Simulation summary

| compound | system | theory | remark | free-surface segregation energy from an interstitial site in bulk WSi2 (negative if bound), solute on the TiN fracture surface [eV] |
|---|---|---|---|---|
| interstitial fluorine at the coincidence boundary between the (110) face of tetragonal WSi2 and the Ti-terminated TiN(111) surface | one solute atom per 0.71 nm², with TiN strained 1.2% and 0.4% to fit a 4:9 surface-cell match at 0.2° rotation | DFT (r2SCAN) | not checked against measurements; an idealized interface, with no sites tried inside the TiN; the conductor would break within itself first | -8.50 |